First-principles data

We ran GGA-PBEsol on tetragonal MgLa2CoCu (P4/mmm, No. 123) and found that its electronic density of states near the Fermi level (within about 0.2 eV) is 0.672 states/eV per atom. We ran OFR2 on hexagonal MnAl6Ge2 (P-62m, No. 189) and found that its electronic density of states near the Fermi level (within about 0.2 eV) is 0.339 states/eV per atom. We ran vdW-DF2 on tetragonal MoAg4 (I4/m, No. 87) and found that its electronic density of states near the Fermi level (within about 0.2 eV) is 0.628 states/eV per atom, its near-EF spin polarization is 16.53 % and its largest single-site spin moment (m_max) is 2.466 μB. We ran vdW-DF-cx on tetragonal Fe4Ir3Ni (I4/mmm, No. 139) (remark: not the ground state) and found that its electronic density of states near the Fermi level (within about 0.2 eV) is 1.161 states/eV per atom, its near-EF spin polarization is 21.97 % and its largest single-site spin moment (m_max) is 2.116 μB.